ZrLi2KCsSe4 (space group P2), -3% [100] uniaxial strain, lateral dimensions fixed | hybrid DFT (HSE06) | theoretical bandgap 3.32 eV